* CaLaNiFeO6 [Pc, no. 7]: spin Monte Carlo net moment as a share of the spins' sum 100 %